## Bi2LuO4F in C2/m
DFT (PBEsol) results
electron effective mass: 0.39 electron masses